DFT results

crystal & space group & functional & remark & ΔE_mix vs. C222 K2Ag2ZrS4 and C222 K2Au2ZrS4 [meV/atom] \\
\hline
K4AgAu3Zr2S8 & C2 & DFT-HSE06 & doubtful: it includes the strain energy of another functional's geometry & -0.023 \\